Simulation summary

When gaseous IrCl2Br2 (name: dibromodichloroiridium) is calculated with CCSD(T)//ωB97X-D3(BJ) (remark: not checked against measurements), the VDE of the anion is 4.65 eV.
When the splitting of adsorbed Ta(CH₃)(NH)Cl₂ into adsorbed Ta(CH₃)NCl₂ and one hydrogen adatom on the nitrogen-terminated (10-11) plane of epsilon-phase TaN is calculated with harmonic transition-state theory on rev-vdW-DF2 (remark: this method missed its lab check on barriers; the barrier may be far too high, as the path may not begin at the reactant's lowest pose), the log10 k_fwd (s⁻¹) at 200 °C is 5.4, the log10 k_fwd (s⁻¹) at 300 °C is 6.9, the log10 k_fwd (s⁻¹) at 400 °C is 8.0 and the log10 of the reverse rate coefficient in s⁻¹ per surface site at 300 °C, for unit coverages of the reacting species is -1.1.
When a Br atom (in Br3Si; bonded to Si; one of 3 alike) of reacted SiBr4 (split into Br3HOSi (with OH from the slab, with no bond to the surface) and Br (on Al)) on a-Al₂O₃ with OH coverage of 7.2 nm⁻² (θ = 0.90 nm⁻²) is calculated with HSE06 ΔSCF on r2SCAN+rVV10 geometries (remark: its lab check passed, but had no case like this; one small patch, and a learned potential made the glass; the surface is metastable, as it has a lower form; other products may be lower), the BE(Br 3d5/2) relative to E_vac of the surface prior to adsorption (single-line experimental calibration) is 75.26 eV.
We ran r2SCAN ΔSCF on HSE06 geometries on an O atom (bonded to 1 Ga at 1.89 Å, 1 Zn at 1.93 Å and 1 W at 1.97 Å; bonded to the added W; 1.9 Å into the amorphous InGa3Zn2O8 from the interface) at W on Ga's site with added H (charge +3; spin moment 1 μB; 2.7 Å into the amorphous InGa3Zn2O8 from the interface) in a stack of amorphous Al₂O₃ film on amorphous InGa₃Zn₂O₈ (remark: atoms' shifts narrowly missed their lab check; one small model of the interface; the mean of any spin-split line; includes a wider rearrangement of the stack; a lower structure may be missing) and found that its O 1s core-level shift (CLS) referenced to the same atom in the defect-free cell is 0.76 eV.
We ran r2SCAN on the oxygen vacancy in zircon-type HfSiO₄ (charge +2, atom: O with 2 Si at 1.65 to 1.76 Å and 1 Hf at 2.29 Å, 4.2 Å from the defect) and found that its ground-state partial charge on oxygen from Bader analysis is -1.61 e and its defect-induced change in the Bader charge on oxygen is -0.13 e.
When the gas-phase reaction Se(iBu)Cl → SeCl + iBu is calculated with CCSD(T)//PBE0-D3(BJ), the bond dissociation enthalpy, ΔH_298 is 264.1 kJ mol⁻¹.
When CH₂CHCHCO on the (0001) surface of ruthenium is calculated with detailed balance with unit sticking on optB88-vdW//rev-vdW-DF2 (remark: the same calculation in rev-vdW-DF2 missed its lab check on binding energies), the log10 of the rate constant for desorption in s⁻¹ at 200 °C is -14.1, the log10 of the rate constant for desorption in s⁻¹ at 300 °C is -8.3 and the log10 of the rate constant for desorption in s⁻¹ at 400 °C is -4.2.
When an indium dopant on a cobalt site in cubic CoSi₂ in Fm-3m, #225 is calculated with r2SCAN, the ΔV_rel, 192-site supercell is 19.3 Å³, the d_min(defect–Si) is 2.60 Å and the net atomic charge of the In defect atom from Bader analysis is -0.17 e.
When the aqueous cleavage of the Si-Si bond of Si(SiH3)(OH)2-SiH3 (a cluster model of silicon) by H2F3⁻ (3 further explicit waters, etchant at 1 mol/L, associative path) is calculated with ωB97M-V/C-PCM//B3LYP-D4 (remark: this method missed its lab check), the activation free energy at 25 °C (largest rise from the reactants or any earlier minimum) is 51.4 kJ mol⁻¹ and the log10 of the Eyring rate constant per bond (s⁻¹) at 25 °C and 1 M etchant is 3.8.
When pseudomorphic vanadium on a bare WC (0001) surface terminated by tungsten (3 ML) is calculated with r2SCAN+rVV10, the work function is 3.71 eV, the closest film–substrate contact to W, first film layer is 2.61 Å, the net atomic charge from Bader analysis, per first-layer atom is 0.32 e, the unsigned Hirshfeld spin moment per atom in the outermost layer is 2.19 Bohr magnetons and the top-layer d-band centroid relative to the Fermi energy is 0.70 eV.
We ran rev-vdW-DF2//r2SCAN+rVV10 on the reaction [C5H7O2]* + Mo(NMe2)4 → NMe2* + [C5H7O2]Mo(NMe2)3* (Mo(NMe2)4 = tetrakis(dimethylamido)molybdenum) at a full inhibitor layer of acetylacetone (enol) (bound by Hacac → C5H7O2* + ½ H2; 2.7 per nm²), less one molecule per cell, on clean W(110) (lateral cell area: 1.48 nm²) (remark: not checked against measurements; from a constrained structure, not a true saddle) and found that its ΔETS (vs. separated reactants) is 1.61 eV.
When an O atom (bonded to 1 In and 3 Zn; 3.08 Å from the defect) at an O vacancy (charge +2; the missing O was bonded to 2 In and 2 Zn; nearest metals In at 2.4 Å, Zn at 2.5 Å, Zn at 2.5 Å, In at 2.7 Å and Zn at 3.0 Å) in amorphous multicomponent oxide with In, Ga and Zn cations in a mole ratio of 5:1:3 is calculated with LAK on r2SCAN geometries (remark: such values missed their lab check; a learned potential made the glass), the C_Q(¹⁷O) is 1.90 MHz.
When the etch step (*Si)2(*SiCl)GeCl → the surface without it + GeCl2(g) (GeCl2 leaving, with its neighbour's Cl) on Si0.5Ge0.5(100)-(2×1), with one Cl on each dimer atom (at a site where one Ge atom starts bonded to Cl at 2.16, Si at 2.40, Si at 2.41, Si at 2.46 Å, 1.22 nm² cell) is calculated with r2SCAN+rVV10 (remark: this method missed its lab check on desorption; for the first to leave a perfect terrace; one random arrangement of the alloy; other bonds change too), the ΔE to the separated products is 4.58 eV.
We ran HSE06 on the antimony–vacancy pair (V_Si–Sb_Si) in c-Si (charge -2, spin 1/2, about D3d symmetry, nucleus: Si with 4 Si at 2.36 to 2.37 Å, 6.06 Å from the atom with the most spin, mean of 6 alike) (remark: probably depends on the cell's size; sensitive to the k-mesh) and found that its net spin within the atom's Voronoi cell is 0.007 electrons, its s-orbital spin population in the atom's PAW sphere is 0.001 electrons and its net p-electron spin within the atom's projector augmented-wave sphere is 0.003 electrons.
We ran transition-state theory on HSE06-D3(BJ)//r2SCAN+rVV10 on dicarbonyl(methylcyclopentadienyl)(nitrosyl)molybdenum adsorbed on a full inhibitor layer of acetic acid (bound by AcOH + NH2* → C2H3O2* + NH3; 4.3 per nm²), less one molecule per cell, on amorphous Si3N4 with 4.3 NH2 and 4.3 NH per nm² (1.16 nm² cell, gas at 10 Pa) (remark: not checked against measurements; one patch of a glass that a learned potential made; the slab has a lower form; with estimated vibrations) and found that its log10 of the fractional coverage of physisorbed or chemisorbed intact molecules in equilibrium with the gas at 250 °C, not counting reactions is -6.2.
When the removal of one surface atom as GaF3(g) on hydroxylated β-Ga₂O₃(010) surface (initially 5.8 terminal OH nm⁻² and 5.8 bridging OH nm⁻²) at an adsorbed HF coverage of 4.4 nm⁻² (lateral cell area of 1.37 nm²) is calculated with RPBE//r2SCAN+rVV10 (remark: not checked against measurements; an upper bound), the E_removal (easiest site found, any ligands from the surface) is 3.68 eV.
We ran HSE06 (relaxed in HSE06) on substitutional F at the O site in low-density amorphous InGaZnO₄ (ρ = 5.53 g/cm³) (O site, original bond lengths 1.81 Å (Ga), 1.92 Å (Zn), 2.13 Å (In)) (remark: a learned potential made the glass; not checked against measurements; one site in one model) and found that its (+1/-1) defect level below the bottom of the conduction band is -0.26 eV.
When an isolated pair of neutral N and Mo atoms (lowest electronic state found, classical scattering by the repulsive part of the potential, by centre-of-mass energy) is calculated with scalar-relativistic LDA (remark: not checked against measurements), the momentum-transfer cross section at 100 eV is 2.40 Å², the momentum-transfer cross section at 300 eV is 1.50 Å², the momentum-transfer cross section at 1000 eV is 0.737 Å² and the momentum-transfer cross section at 3000 eV is 0.328 Å².
We ran ωB97M-V//ωB97X-D3(BJ) on the gas-phase dissociation RuO3⁺ → RuO2⁺ + O (remark: not checked against measurements; unsure, as CCSD(T) disagrees; the double hybrid and the other functionals disagree) and found that its D(0 K) is 2.83 eV.
When a C atom (bonded to 3 H and N; one of 4 alike) of gaseous tetramethylethylenediamine (tmeda) (isolated-molecule calculation) is calculated with PBEsol ΔSCF on r2SCAN+rVV10 geometries, the C 1s core-electron binding energy (CEBE) relative to vacuum after calibration to a single measured line is 291.17 eV and the C 1s core-level shift with respect to C bound to 4 H atoms in gaseous CH₄ is 0.33 eV.
When a Ga atom (bonded to 4 O; 3.09 Å from the defect) at an O vacancy (charge 0; the missing O was bonded to 2 Ga and 1 Zn; nearest metals Ga at 1.3 Å, Ga at 1.7 Å, Zn at 2.3 Å, Ga at 3.1 Å and Zn at 3.1 Å) in amorphous In-Ga-Zn oxide (In:Ga:Zn = 1:3:6) is calculated with LAK on r2SCAN geometries (remark: such values missed their lab check; a learned potential made the glass), the ⁷¹Ga quadrupolar coupling constant C_Q is -14.6 MHz.
When a silicon antisite on the rhodium site in orthorhombic RhSi in Pnma, #62 is calculated with PBEsol + defect scattering theory (remark: not checked against measurements; only the initial slope, as a whole at.% may add far less), the isotropic average of the dilute-limit defect resistivity per at.% is 164 μΩ cm per at.%.
We ran DD-PBE0 on r2SCAN geometries on an extra V atom in amorphous SiO2 (charge +1, Fermi level at mid-gap, mean over cells' lowest sites) (remark: not checked against measurements; a learned potential made the glass) and found that its solution energy relative to an isolated V atom is -3.12 eV.
When Be-doped rock-salt MgO (1 Be replacing Mg in 16 formula units) ((001) film clamped to the lattice of TiN, space group Cm, pseudocubic axes a ≤ b) is calculated with LDA (remark: the same calculation in r2SCAN+rVV10 missed its lab check; r2SCAN+rVV10 missed a lab check of how strain shifts anatase's soft mode), the soft-mode frequency along the a axis is 385 cm^-1, the soft-mode wavenumber along b is 385 cm^-1, the soft-mode frequency ωs in the c direction is 407 cm^-1, the soft-mode fraction of the ionic dielectric constant along a is 0.15, the Δε_soft/ε_ion along b is 0.15 and the soft-mode fraction of the ionic dielectric constant along c is 0.11.